Relaxed structures from a DFT study of a regular Si-O bond near the interface of SiO2 on Si(001)

They can include metastable forms and reference structures, such as a clean host or a free molecule. Learned potentials proposed many of the starting structures, and made any amorphous part.

A reaction's end (H9NO86Si166), relaxed in r2SCAN:
262
Lattice="12.1738 0 0 0 12.1738 0 -0.3008 0.1299 29.8115" pbc="T T T"
O 0.972 8.327 0.001
O 5.978 6.072 0.108
Si 9.363 11.252 0.114
O 3.801 1.395 0.221
Si 2.47 8.946 0.392
Si 2.252 0.924 0.539
O 10.409 10.075 0.466
Si 11.74 7.676 0.64
Si 7.114 10.573 0.624
Si 5.281 1.921 0.707
Si 11.9 3.914 0.719
Si 4.495 5.546 0.652
Si 7.463 6.621 0.679
Si 9.553 3.279 0.884
O 9.894 0.287 1.038
Si 2.32 10.982 1.669
Si 3.518 7.342 1.819
Si 6.107 0.081 1.924
Si 1.106 2.443 1.939
Si 7.199 8.597 1.929
Si 10.904 9.434 1.917
Si 8.411 4.964 2.033
Si 12.103 5.866 1.986
Si 4.825 3.737 2.083
Si 9.658 1.399 2.219
Si 4.162 11.568 3.139
Si 5.318 8.021 3.236
Si 0.506 10.43 3.151
Si 2.907 3.154 3.307
Si 1.761 6.652 3.256
Si 9.033 9.106 3.326
Si 7.795 0.702 3.43
Si 11.573 1.804 3.446
Si 6.642 4.295 3.417
Si 10.241 5.566 3.382
Si 3.53 1.233 4.549
Si 1.109 8.563 4.533
Si 5.983 6.194 4.64
Si 4.735 9.814 4.622
Si 10.866 3.697 4.691
Si 2.356 4.932 4.717
Si 8.427 10.975 4.663
Si 12.109 12.125 4.707
Si 7.195 2.493 4.787
Si 9.639 7.356 4.755
Si 1.757 0.634 5.998
Si 5.314 1.851 6.007
Si 0.508 4.332 6.04
Si 4.188 5.547 6.034
Si 11.506 7.992 6.013
Si 2.909 9.176 5.963
Si 6.574 10.386 6.001
Si 10.243 11.579 6.036
Si 9.052 3.093 6.073
Si 7.786 6.758 6.058
Si 5.958 0.039 7.364
Si 9.649 1.25 7.388
Si 1.127 2.48 7.353
Si 4.758 3.691 7.37
Si 8.41 4.923 7.407
Si 12.082 6.158 7.386
Si 3.544 7.374 7.367
Si 7.181 8.584 7.405
Si 10.855 9.781 7.409
Si 2.324 10.995 7.358
Si 7.793 0.661 8.716
Si 11.475 1.892 8.723
Si 2.937 3.1 8.73
Si 6.577 4.29 8.746
Si 10.248 5.549 8.742
Si 1.733 6.75 8.742
Si 0.503 10.429 8.743
Si 4.127 11.613 8.721
Si 5.357 7.969 8.758
Si 9.016 9.18 8.766
Si -0.097 0.098 10.098
Si 3.531 1.273 10.094
Si 7.195 2.472 10.102
Si 10.871 3.716 10.095
Si 2.352 4.918 10.101
Si 5.952 6.113 10.111
Si 9.606 7.337 10.121
Si 1.096 8.583 10.072
Si 4.726 9.812 10.082
Si 8.408 11.037 10.096
Si 9.026 3.112 11.441
Si 11.452 7.967 11.432
Si 2.909 9.175 11.433
Si 6.536 10.468 11.412
Si 10.241 11.693 11.442
Si 1.711 0.693 11.485
Si 5.354 1.883 11.455
Si 0.547 4.293 11.457
Si 4.146 5.516 11.515
Si 7.772 6.711 11.479
Si 7.076 8.606 12.692
Si 10.816 9.828 12.727
Si 5.967 0.097 12.843
Si 9.661 1.347 12.846
Si -0.052 6.134 12.764
Si 3.497 7.376 12.83
Si 2.292 10.991 12.773
Si 1.153 2.511 12.906
Si 4.766 3.669 12.874
Si 8.393 4.872 12.867
Si 8.871 9.33 13.941
Si 10.316 5.513 14.08
Si 5.323 8.025 14.147
Si 0.465 10.349 14.112
Si 4.101 11.594 14.133
Si 7.805 0.814 14.191
Si 1.713 6.707 14.223
Si 11.474 1.96 14.26
Si 3 3.046 14.319
Si 6.558 4.256 14.287
Si 9.545 7.467 15.086
Si 8.317 11.093 15.425
Si 5.912 6.202 15.471
Si 4.71 9.816 15.548
Si -0.132 12.179 15.458
Si 3.56 1.129 15.649
Si 2.447 4.935 15.634
Si 1.037 8.523 15.56
Si 10.945 3.836 15.654
Si 7.171 2.47 15.809
Si 7.908 6.68 16.52
Si 11.079 8.394 16.526
Si 10.245 11.376 16.72
Si 1.752 0.12 16.848
Si 6.383 10.963 16.774
Si 8.949 3.698 16.917
Si 2.798 9.355 16.875
Si 5.523 1.102 17.009
Si 4.273 5.583 17.016
Si 0.658 4.49 17.055
O 8.365 5.224 17.104
O 10.686 9.848 17.177
O 2.269 10.822 17.361
H 4.786 4.341 17.67
O 0.456 5.922 17.774
O 10.67 7.37 17.792
O 7.94 7.758 17.779
H 10 12.17 17.954
H 9.751 7.478 18.103
O 1.265 0.806 18.239
O 1.01 3.392 18.215
O 3.147 8.453 18.21
O 6.81 10.191 18.179
O 9.398 3.33 18.44
Si 4.174 7.275 18.683
Si 7.05 8.701 18.766
O 5.625 7.971 18.932
Si 1.576 2.148 19.076
Si 11.845 6.589 19.082
H 11.63 9.023 19.112
Si 4.595 1.382 19.215
O 3.195 2.244 19.25
O 10.473 5.684 19.39
N 0.017 8.244 19.409
Si 9.774 4.288 19.716
O 4.304 12.043 19.776
H 0.694 8.531 20.096
O 7.906 8.813 20.125
O 5.625 2.13 20.222
O 3.773 6.692 20.17
O 0.619 5.987 20.315
O 0.805 2.002 20.491
O 8.402 4.615 20.482
O 10.759 3.405 20.605
H 2.246 10.846 20.647
O 6.072 5.636 20.878
O 8.012 1.393 21.037
O 8.788 11.091 21.133
Si 3.554 11.352 21.06
O 10.626 0.846 21.155
Si 11.557 2.187 21.243
H 2.509 7.686 21.24
Si 6.584 1.969 21.518
Si 4.723 6.307 21.455
Si 8.258 9.609 21.497
Si 9.142 0.402 21.643
Si 7.293 4.859 21.594
O 4.448 10.138 21.653
Si 0.677 6.613 21.785
O 1.831 7.758 21.922
O 3.377 0.309 22.21
O 6.786 3.433 22.177
O 5.097 7.672 22.221
O 11.474 7.317 22.253
O 9.434 8.898 22.314
O 3.996 5.23 22.421
O 6.913 9.637 22.384
O 5.899 0.987 22.624
Si 5.368 9.217 22.601
O 11.79 2.582 22.796
O 0.922 5.348 22.756
O 7.802 5.767 22.834
Si 4.38 1.085 23.211
O 3.991 2.648 23.176
Si 10.497 8.113 23.229
O 9.022 0.506 23.256
O 10.07 4.594 23.3
Si 3.936 4.176 23.658
Si 11.032 3.456 23.93
Si 8.989 5.627 23.925
O 9.686 7.06 24.169
O 11.328 9.102 24.216
O 5.057 9.416 24.186
Si 1.154 5.114 24.318
O 11.276 0.196 24.479
O 2.553 4.344 24.474
Si 9.826 0.896 24.594
O 4.269 0.41 24.686
O 5.12 4.482 24.731
O 10.059 2.483 24.773
O -0.034 4.158 24.883
O 1.703 11.992 24.934
O 1.169 6.536 25.074
O 4.843 7.03 25.138
O 8.429 5.07 25.323
Si 5.474 8.485 25.453
O 7.099 8.462 25.607
Si 0.23 12.132 25.598
Si 3.09 12.247 25.746
Si 11.215 9.341 25.824
O 9.021 0.404 25.882
Si 4.99 5.609 25.892
O 9.624 9.42 26.101
O -0.197 10.71 26.289
Si 1.143 7.318 26.487
O 2.29 8.462 26.482
O 0.326 1.292 26.557
O 11.892 8.09 26.623
Si 8.109 9.233 26.619
O 2.922 1.358 26.729
O 3.293 10.964 26.702
Si 7.768 5.044 26.784
O 3.722 5.26 26.814
O 6.32 5.758 26.788
O 7.466 10.706 26.842
O 4.839 8.962 26.87
O 7.434 3.522 27.194
Si 3.332 9.442 27.235
Si 8.262 12.069 27.189
Si 1.57 1.906 27.446
O 1.783 3.526 27.609
O 1.409 6.182 27.633
O 7.242 1.002 27.762
Si 2.506 4.981 27.832
O 8.756 5.814 27.819
O 8.202 8.429 28.014
Si 7.265 2.483 28.408
O 9.326 11.746 28.365
Si 8.755 7.123 28.809
O 3.021 9.359 28.825
O 1.268 1.202 28.877
H -0.169 4.289 29.123
O 5.875 2.598 29.245
H 6.025 10.487 29.193
O 3.169 5.112 29.306
O 10.284 7.404 29.331
O 8.544 2.761 29.352

A reaction's end (H9NO86Si166), relaxed in r2SCAN:
262
Lattice="12.1738 0 0 0 12.1738 0 -0.3008 0.1299 29.8115" pbc="T T T"
O 0.976 8.325 0.002
O 5.979 6.071 0.101
Si 9.368 11.25 0.109
O 3.819 1.386 0.214
Si 2.471 8.949 0.404
Si 2.268 0.923 0.539
O 10.425 10.088 0.478
Si 4.49 5.554 0.637
Si 11.737 7.676 0.633
Si 7.123 10.567 0.626
Si 5.297 1.92 0.7
Si 11.916 3.909 0.731
Si 7.468 6.62 0.667
Si 9.568 3.283 0.891
O 9.886 0.304 1.014
Si 2.33 10.981 1.681
Si 3.526 7.34 1.826
Si 6.121 0.078 1.925
Si 1.122 2.433 1.949
Si 7.21 8.589 1.931
Si 10.915 9.431 1.923
Si 8.42 4.967 2.031
Si 12.109 5.867 1.984
Si 4.828 3.736 2.069
Si 9.668 1.395 2.218
Si 4.18 11.559 3.147
Si 5.333 8.01 3.242
Si 0.521 10.417 3.164
Si 2.925 3.14 3.315
Si 1.771 6.64 3.261
Si 9.046 9.093 3.33
Si 7.811 0.688 3.435
Si 11.588 1.782 3.45
Si 6.65 4.285 3.409
Si 10.253 5.554 3.386
Si 1.129 8.548 4.544
Si 3.55 1.22 4.563
Si 5.997 6.178 4.643
Si 4.756 9.803 4.631
Si 10.88 3.678 4.695
Si 2.369 4.916 4.724
Si 8.447 10.961 4.671
Si -0.044 12.109 4.724
Si 7.209 2.482 4.788
Si 9.656 7.342 4.76
Si 1.784 0.608 6.02
Si 5.336 1.834 6.022
Si 0.524 4.305 6.049
Si 4.206 5.528 6.041
Si 11.525 7.97 6.021
Si 2.933 9.155 5.975
Si 6.599 10.368 6.014
Si 10.265 11.556 6.049
Si 9.068 3.072 6.08
Si 7.804 6.735 6.061
Si 9.671 1.228 7.4
Si 1.145 2.454 7.371
Si 4.778 3.676 7.385
Si 8.431 4.902 7.416
Si -0.071 6.134 7.394
Si 3.569 7.353 7.381
Si 7.207 8.558 7.412
Si 10.88 9.755 7.421
Si 2.36 10.964 7.384
Si 5.988 12.194 7.382
Si 7.824 0.637 8.738
Si 11.495 1.856 8.747
Si 2.958 3.077 8.743
Si 6.601 4.271 8.762
Si 10.271 5.521 8.753
Si 1.754 6.725 8.751
Si 5.389 7.938 8.771
Si 9.043 9.143 8.776
Si 0.532 10.392 8.761
Si 4.174 11.572 8.751
Si -0.075 0.051 10.122
Si 3.562 1.244 10.096
Si 7.232 2.457 10.118
Si 10.897 3.691 10.111
Si 2.371 4.897 10.117
Si 5.986 6.092 10.137
Si 9.636 7.303 10.14
Si 1.122 8.547 10.098
Si 4.785 9.764 10.122
Si 8.434 10.995 10.105
Si 2.947 9.136 11.448
Si 1.745 0.66 11.488
Si 5.391 1.843 11.452
Si 9.061 3.101 11.472
Si 0.566 4.275 11.479
Si 4.168 5.493 11.525
Si 7.814 6.677 11.514
Si 11.478 7.923 11.464
Si 6.609 10.393 11.469
Si 10.258 11.623 11.461
Si 9.678 1.294 12.827
Si -0.036 6.099 12.819
Si 7.186 8.546 12.797
Si 10.83 9.764 12.776
Si 2.331 10.96 12.776
Si 5.993 12.22 12.836
Si 1.184 2.481 12.9
Si 4.805 3.635 12.856
Si 8.443 4.862 12.926
Si 3.53 7.346 12.86
Si 8.989 9.193 14.13
Si 0.499 10.322 14.098
Si 4.137 11.552 14.143
Si 7.828 0.743 14.168
Si 11.493 1.897 14.219
Si 10.354 5.506 14.197
Si 5.369 7.977 14.175
Si 3.049 3.01 14.296
Si 6.574 4.223 14.288
Si 1.736 6.693 14.258
Si 9.716 7.395 15.449
Si 8.367 11.062 15.448
Si -0.102 12.149 15.43
Si 5.97 6.162 15.501
Si 3.587 1.101 15.642
Si 10.919 3.704 15.648
Si 2.506 4.89 15.613
Si 1.052 8.544 15.567
Si 4.77 9.781 15.562
Si 7.149 2.388 15.755
Si 7.936 6.586 16.664
Si 10.278 11.432 16.734
Si 1.77 0.103 16.823
Si 2.828 9.353 16.836
Si 6.437 10.925 16.79
Si 8.884 3.548 16.9
Si 0.682 4.315 16.932
Si 11.253 8.457 16.893
Si 5.539 1.049 17.01
Si 4.303 5.574 17.036
O 8.278 5.056 17.139
O 10.734 9.951 17.277
O 2.32 10.822 17.341
O 0.388 5.775 17.596
H 4.793 4.348 17.736
H 10.037 0.142 17.906
O 7.834 7.618 17.924
O 1.252 0.763 18.22
O 1.05 3.353 18.202
O 3.062 8.424 18.181
O 6.881 10.156 18.184
O 9.223 3.102 18.443
O 11.36 7.844 18.41
Si 4.138 7.302 18.678
Si 11.7 6.331 18.842
Si 7.025 8.675 18.832
O 10.342 5.48 18.967
O 5.53 8.079 18.991
Si 1.584 2.094 19.061
Si 4.621 1.355 19.216
O 3.196 2.177 19.254
Si 9.659 4.161 19.601
O 4.37 12.025 19.819
H 11.397 9.645 19.935
O 5.623 2.162 20.204
O 0.399 6.279 20.18
O 3.701 6.72 20.157
O 7.845 8.82 20.211
O 0.782 1.987 20.465
O 10.777 3.456 20.495
O 8.393 4.646 20.451
H 11.71 11.147 20.47
H 2.16 11.043 20.56
O 6.062 5.731 20.807
N 11.604 10.185 20.769
O 10.575 0.909 21.124
O 8.009 1.511 21.082
H 2.381 7.924 21.122
H 0.338 9.873 21.091
O 8.664 11.177 21.125
Si 3.486 11.402 21.054
Si 11.53 2.227 21.191
Si 4.696 6.357 21.41
Si 6.556 2.05 21.522
Si 7.264 4.941 21.544
Si 8.122 9.712 21.536
Si 9.102 0.456 21.648
Si 0.512 6.886 21.67
O 1.65 8.035 21.741
O 4.191 10.093 21.69
O 6.719 3.536 22.144
O 11.275 7.534 22.083
O 3.362 0.359 22.208
O 5.047 7.702 22.22
O 3.999 5.241 22.343
O 6.71 9.825 22.308
O 9.167 9.028 22.534
O 5.877 1.079 22.638
O 0.829 5.628 22.635
Si 5.231 9.263 22.597
O 11.764 2.669 22.727
O 7.773 5.86 22.775
Si 4.353 1.136 23.216
O 3.914 2.684 23.182
O 9.973 4.604 23.214
Si 10.381 8.241 23.215
O 9.029 0.546 23.265
Si 3.887 4.228 23.602
Si 10.992 3.529 23.862
Si 8.95 5.676 23.874
O 9.714 7.068 24.138
Si 1.092 5.29 24.186
O 11.303 9.145 24.202
O 4.982 9.437 24.197
O 2.469 4.48 24.323
O 11.305 0.258 24.452
Si 9.851 0.945 24.588
O 4.262 0.447 24.686
O -0.089 4.326 24.749
O 5.058 4.514 24.691
O 10.086 2.535 24.753
O 1.155 6.666 25.014
O 1.709 12.004 24.951
O 4.809 7.055 25.134
O 8.379 5.11 25.268
Si 5.44 8.51 25.451
O 7.066 8.494 25.596
Si 0.23 12.164 25.593
Si 11.189 9.379 25.81
Si 3.095 12.277 25.757
O 9.073 0.446 25.891
Si 4.952 5.625 25.867
O 9.597 9.435 26.079
O -0.233 10.752 26.277
Si 1.125 7.375 26.465
O 2.271 8.518 26.496
O 0.323 1.319 26.56
O 11.872 8.137 26.619
Si 8.084 9.264 26.604
O 2.92 1.396 26.729
Si 7.749 5.074 26.747
O 3.309 11.005 26.726
O 3.682 5.258 26.774
O 6.284 5.754 26.763
O 7.463 10.749 26.808
O 4.827 8.978 26.88
O 7.453 3.552 27.185
Si 8.284 12.093 27.176
Si 3.329 9.478 27.252
Si 1.565 1.928 27.453
O 1.756 3.549 27.613
O 1.382 6.206 27.579
O 7.273 1.031 27.751
Si 2.477 5.009 27.81
O 8.74 5.867 27.761
O 8.185 8.468 28.007
Si 7.286 2.51 28.4
O 9.329 11.729 28.357
Si 8.745 7.151 28.784
O 3.023 9.381 28.842
O 1.277 1.211 28.881
H -0.156 4.278 29.134
O 5.895 2.605 29.241
H 6.034 10.48 29.195
O 8.564 2.79 29.345
O 3.154 5.16 29.278
O 10.274 7.42 29.321

A reaction's end (H9NO86Si166), relaxed in r2SCAN:
262
Lattice="12.1738 0 0 0 12.1738 0 -0.3008 0.1299 29.8115" pbc="T T T"
O 0.976 8.343 0.001
O 5.988 6.079 0.105
Si 9.371 11.261 0.127
O 3.827 1.404 0.217
Si 2.472 8.964 0.406
Si 2.277 0.938 0.541
O 10.432 10.1 0.485
Si 4.5 5.562 0.642
Si 11.737 7.689 0.628
Si 7.127 10.58 0.639
Si 5.304 1.94 0.706
Si 11.924 3.922 0.734
Si 7.478 6.624 0.668
Si 9.576 3.297 0.898
O 9.896 0.314 1.028
Si 2.337 10.997 1.685
Si 3.532 7.354 1.824
Si 6.128 0.097 1.931
Si 7.22 8.598 1.932
Si 10.922 9.442 1.929
Si 1.131 2.448 1.952
Si 8.43 4.979 2.039
Si 12.116 5.883 1.982
Si 4.835 3.752 2.08
Si 9.677 1.411 2.228
Si 5.34 8.025 3.241
Si 0.528 10.433 3.169
Si 4.187 11.578 3.152
Si 2.931 3.157 3.322
Si 1.778 6.658 3.261
Si 9.053 9.109 3.335
Si 7.818 0.707 3.441
Si 6.658 4.302 3.417
Si 10.263 5.572 3.389
Si 11.599 1.8 3.456
Si 1.14 8.566 4.548
Si 3.558 1.238 4.57
Si 6.007 6.199 4.645
Si 4.767 9.821 4.633
Si 10.892 3.697 4.698
Si 2.376 4.936 4.728
Si 8.456 10.979 4.674
Si -0.034 12.126 4.731
Si 7.218 2.501 4.795
Si 9.667 7.361 4.764
Si 1.794 0.626 6.029
Si 5.344 1.857 6.028
Si 4.215 5.552 6.042
Si 11.536 7.991 6.024
Si 2.945 9.175 5.979
Si 6.609 10.39 6.017
Si 9.08 3.092 6.084
Si 0.533 4.325 6.054
Si 7.815 6.755 6.063
Si 10.273 11.576 6.054
Si 5.999 0.044 7.385
Si 9.679 1.249 7.407
Si 1.155 2.474 7.376
Si 4.791 3.704 7.386
Si 8.444 4.923 7.417
Si -0.063 6.156 7.397
Si 3.58 7.374 7.386
Si 7.221 8.58 7.412
Si 10.894 9.776 7.426
Si 2.374 10.982 7.393
Si 7.83 0.665 8.746
Si 2.97 3.109 8.741
Si 11.504 1.876 8.753
Si 6.617 4.295 8.763
Si 10.281 5.543 8.757
Si 1.761 6.749 8.753
Si 5.406 7.959 8.771
Si 9.056 9.166 8.778
Si 0.543 10.415 8.77
Si 4.191 11.593 8.758
Si -0.064 0.075 10.131
Si 3.578 1.278 10.088
Si 7.24 2.488 10.131
Si 10.906 3.713 10.114
Si 2.376 4.925 10.119
Si 6.009 6.116 10.137
Si 9.648 7.327 10.144
Si 1.133 8.568 10.105
Si 4.815 9.784 10.127
Si 8.446 11.02 10.106
Si 2.969 9.164 11.439
Si 1.762 0.713 11.478
Si 5.394 1.87 11.462
Si 9.075 3.129 11.482
Si 0.57 4.302 11.485
Si 4.185 5.519 11.509
Si 7.832 6.703 11.526
Si 11.486 7.943 11.473
Si 6.64 10.408 11.486
Si 10.262 11.647 11.467
Si 2.369 11.013 12.736
Si 6.015 0.068 12.836
Si 9.685 1.318 12.835
Si -0.037 6.118 12.833
Si 3.57 7.374 12.841
Si 7.233 8.568 12.833
Si 10.83 9.784 12.78
Si 1.181 2.515 12.915
Si 4.782 3.666 12.857
Si 8.463 4.893 12.937
Si 0.524 10.402 14.025
Si 4.155 11.586 14.134
Si 7.841 0.758 14.178
Si 11.486 1.932 14.238
Si 10.368 5.518 14.245
Si 1.777 6.715 14.217
Si 5.397 8.003 14.185
Si 9.039 9.189 14.203
Si 3.025 3.075 14.326
Si 6.57 4.24 14.253
Si 1.161 8.634 15.423
Si -0.09 12.172 15.416
Si 6.016 6.17 15.478
Si 8.391 11.086 15.48
Si 3.589 1.138 15.62
Si 9.807 7.397 15.561
Si 4.815 9.829 15.567
Si 7.121 2.421 15.724
Si 10.896 3.706 15.701
Si 2.459 4.96 15.663
Si 7.959 6.59 16.696
Si 10.317 11.433 16.749
Si 1.778 0.156 16.799
Si 11.481 8.524 16.834
Si 2.86 9.422 16.805
Si 6.45 10.996 16.81
Si 8.825 3.537 16.922
Si 5.519 1.099 17.005
Si 0.591 4.458 17.002
Si 4.331 5.621 17.014
O 8.282 5.07 17.223
O 10.78 9.939 17.286
O 2.3 10.865 17.35
O 0.192 5.952 17.543
H 4.789 4.403 17.749
O 7.646 7.717 17.826
H 10.106 0.125 17.938
O 3.01 8.43 18.139
O 1.251 0.895 18.15
O 1.111 3.514 18.242
O 6.845 10.257 18.239
O 8.999 2.914 18.43
N -0.058 8.104 18.482
H 0.96 8.05 18.476
Si 4.129 7.34 18.658
O 10.678 4.811 18.785
Si 6.95 8.75 18.828
Si 11.427 6.306 18.909
Si 1.573 2.195 19.049
O 5.447 8.207 19.056
H 11.863 8.842 19.135
Si 4.593 1.365 19.218
O 9.949 7.016 19.152
O 3.187 2.22 19.295
H 9.851 7.932 19.417
Si 9.616 3.92 19.568
O 4.303 12.027 19.789
O 3.703 6.694 20.118
O 5.653 2.105 20.198
O 0.187 6.106 20.233
O 7.843 8.813 20.181
O 8.433 4.713 20.327
O 0.72 2.021 20.419
H 2.105 11.054 20.605
O 10.441 3.111 20.662
O 6.085 5.738 20.779
H 2.393 7.704 20.988
Si 3.451 11.409 21.05
O 8.046 1.407 21.088
Si 11.507 2.088 21.247
O 8.722 11.09 21.151
O 10.678 0.678 21.279
Si 4.708 6.341 21.375
Si 6.607 2.014 21.502
Si 7.325 4.942 21.456
O 1.627 7.966 21.515
Si 8.096 9.66 21.545
Si 0.459 6.851 21.623
Si 9.134 0.371 21.699
O 4.172 10.102 21.674
O 6.814 3.521 22.055
O 11.31 7.665 22.066
O 3.377 0.372 22.202
O 5.017 7.691 22.196
O 4.011 5.223 22.304
O 6.684 9.795 22.294
O 9.151 8.972 22.535
Si 5.192 9.251 22.579
O 5.899 1.096 22.65
O 11.822 2.622 22.746
O 0.783 5.671 22.676
O 7.83 5.841 22.712
Si 4.369 1.146 23.211
O 3.921 2.69 23.18
O 10.01 4.569 23.204
Si 10.379 8.219 23.245
O 8.991 0.483 23.311
Si 3.889 4.237 23.584
Si 8.971 5.632 23.844
Si 11.023 3.492 23.857
O 9.753 7.015 24.135
Si 1.082 5.296 24.205
O 11.265 9.156 24.232
O 4.958 9.432 24.181
O 2.474 4.508 24.301
O 11.289 0.231 24.473
Si 9.837 0.924 24.608
O 4.261 0.452 24.679
O 10.087 2.513 24.736
O 5.059 4.528 24.672
O -0.073 4.296 24.761
O 1.7 12.007 24.954
O 1.141 6.657 25.056
O 4.805 7.063 25.13
O 8.366 5.092 25.235
Si 5.428 8.52 25.443
O 7.056 8.52 25.591
Si 0.226 12.163 25.608
Si 3.092 0.114 25.751
Si 11.176 9.386 25.844
O 9.067 0.462 25.927
Si 4.95 5.63 25.856
O 9.584 9.446 26.111
O -0.231 10.752 26.304
Si 1.117 7.383 26.495
O 2.256 8.534 26.506
O 0.321 1.324 26.566
O 11.86 8.14 26.644
Si 8.064 9.278 26.62
O 2.917 1.41 26.718
Si 7.753 5.077 26.724
O 6.287 5.755 26.745
O 3.306 11.019 26.725
O 3.68 5.263 26.767
O 7.447 10.764 26.828
O 4.816 8.989 26.872
O 7.463 3.56 27.185
Si 8.272 12.104 27.203
Si 3.321 9.493 27.253
Si 1.566 1.939 27.452
O 1.756 3.56 27.613
O 1.393 6.222 27.614
O 8.745 5.886 27.728
O 7.263 1.044 27.778
Si 2.485 5.016 27.816
O 8.158 8.472 28.016
Si 7.289 2.53 28.41
O 9.323 11.737 28.374
Si 8.745 7.154 28.775
O 3.026 9.399 28.844
O 1.287 1.222 28.881
H -0.151 4.289 29.136
H 6.042 10.498 29.204
O 5.9 2.638 29.252
O 3.174 5.156 29.279
O 10.272 7.434 29.314
O 8.57 2.808 29.351
